r2SCAN + spin-orbit coupling gives rhombohedral AgAl3F12Tl2 (R-3m) a SOC-induced valence-band spin splitting of 0.00 meV, a linear-in-k valence-band spin-splitting parameter of 0.00 eV Å, a spin-splitting energy ΔE (CB) of 0.00 meV and a spin-splitting coefficient αCB of 0.00 eV Å.

DFT (r2SCAN) predicts that cubic Sc3Sn (Pm-3m) has a compression modulus of 70 GPa.